Calculated properties

pristine Cu(111), Si atom (in CH3Cl2Si; bonded to C and 2 Cl, and to Cu of the surface) of reacted SiMeCl3 (split into CH3Cl2Si (on Cu) and Cl (on Cu)), coverage 1.14 per nm² / r²SCAN+rVV10 (remark: other products may be lower) / length of the Si–C bond: 1.86 Å / d_min(Si–Cl): 2.10 Å / Si-Cl bond length (max): 2.16 Å / Si(adsorbate)-Cu(surface) bond distance: 2.25 Å / perpendicular height above the outermost heavy atom of the adsorbate-free substrate: 2.2 Å
Ni on Pd's site in free-standing monolayer PdS2 (pentagonal) / DFT-HSE06 / lowest-energy charge state for a mid-gap Fermi level: 0.00 e / single stable charge state: 0.00 e
adatom of W on free-standing monolayer WS2 (2H) under 2% biaxial compression / r²SCAN+rVV10 (remark: the same atoms are lower as another defect; not checked against measurements) / neutral defect formation energy referenced to bcc W: 7.00 eV / formation energy of the neutral defect under W-rich conditions: 7.00 eV / formation energy of the neutral defect under S-rich conditions: 9.51 eV
F/NH-terminated amorphous Si3N4 (4.3 F nm⁻², 4.3 NH nm⁻²), reaction Mo(CO)6 → MoC6O6* (in which the surface's Si-N bond parts), 1.16 nm² cell / rev-vdW-DF2//r²SCAN+rVV10 (remark: r2SCAN+rVV10 missed its lab check on barriers; its edge-sharing tetrahedra may be unusually reactive; one patch of a glass that a learned potential made; the slab has a lower form) / activation barrier from the adsorbed state: 1.97 eV / transition-state energy relative to the separated reactants: 1.48 eV
α-GaN, complex of a Ge dopant on a Ga site and an O dopant on a N site, charge 0, Cs symmetry, local vibrational mode: the only one, in a phonon gap / PBEsol at r²SCAN's lattice (remark: its lab check passed, but had no case like this) / harmonic vibrational frequency: 340 cm^-1
gas-phase dissociative ionization e⁻ + WO(NMe2) → W(NMe2)⁺ + O + 2 e⁻ / B2GP-PLYP-D3(BJ)//ωB97X-D3(BJ) (remark: not checked against measurements) / thermochemical threshold at 0 K: 13.87 eV
Si0.5Ge0.5(100)-(2×1) with its dimer atoms each bearing one H, etch step Cl2(g) → Cl (on a further Si) + Cl (on a further Si), with the surface's Ge-Si and Ge-Si parted (the first reaction of Cl2 near the Ge-Ge back bond of (*Ge)2(*SiH)GeH), 1.22 nm² cell / RPBE//r²SCAN+rVV10 (remark: r2SCAN+rVV10 missed its lab check on barriers; a lower path may exist; another bond may react more easily; one random arrangement of the alloy; the path was followed in a higher electronic state) / activation energy from the adsorbed state: 0.39 eV / transition-state energy relative to the separated reactants: 0.45 eV / reverse barrier from an intermediate: 1.63 eV / effective barrier, defined as the largest rise from any state to a later state: 0.53 eV
the aqueous cleavage of the Sn-O bond of Sn(OH)3-OZn(OH)(H2O)2 (a cluster model of an oxide of In, Ga, Zn or Sn, such as IGZO or ITO) by HF2⁻, 3 further explicit waters, etchant at 1 mol/L, a path on which the metal first binds the new group / PBE0-D3(BJ)/SMD//B3LYP-D4 (remark: this method missed its lab check; the metal has fewer neighbors than in many solids, so may react far more easily than its film; the metal may hold too few waters; ωB97M-V's barriers on metals are below measured ones; forms with a further bridge, which can be much lower, were left out) / ΔG‡ at 25 °C (maximum rise in G from the reactants or any prior on- or off-path minimum): 60.3 kJ/mol / decadic logarithm of the Eyring–Polanyi rate per bond in s⁻¹ at 25 °C with etchant at 1 mol dm⁻³: 2.2
bare Ru(0001) surface, reaction Ru(EtCp)2 → C14H17Ru* + H* (by C-H scission; Ru(EtCp)2 = bis(ethylcyclopentadienyl)ruthenium) at a full inhibitor layer of pyridine (bound by pyridine → pyridine*; 2.5 per nm²), less one molecule per cell,, 1.57 nm² cell, gas at 10 Pa / transition-state theory on optB88-vdW//r²SCAN+rVV10 (remark: not checked against measurements; assumes that the H is carried off; with estimated vibrations) / log10 of the net rate per site in s⁻¹ at 150 °C, ignoring competing reactions: -0.2 / log10 of the net rate per site in s⁻¹ at 250 °C, ignoring competing reactions: 0.1 / log10 of the net rate per site in s⁻¹ at 350 °C, ignoring competing reactions: -0.1
diamond cubic Si (Fd-3m), Se on Si's site next to Se on Si's site, net spin 0 μB at charge +2 and 1 μB at charge +1 / HISS / configuration coordinate displacement ΔQ for the +2/+1 transition: 0.57 amu^½ Å / maximum displacement of any atom between the q = +2 and q = +1 geometries: 0.03 Å
process Al(Me-amd)(C2H5)2_ad → Al(Me-amd)(C2H5)_ad + C2H5_ad on the Al/Sc-terminated Al3Sc(111) slab, Me-amd: N,N'-dimethylacetamidinate / rev-vdW-DF2 / length of the breaking Al-C bond in the transition state: 2.66 Å / ν_imag of the transition state (magnitude, slab frozen): 102 cm^-1 / net QTAIM charge on the adsorbate in the transition state: -1.33 e / E_ZPE(TS) − E_ZPE(IS): -0.02 eV
gas-phase reaction GeH3(SMe) → GeH2 + MeSH / PBE0-D3(BJ) (remark: not checked against measurements; the saddle lies below the separated products) / single-step barrier height in enthalpy at 298 K: 185.6 kJ/mol / ΔS‡ (298 K, 1 bar), one step: 3 J/(mol K)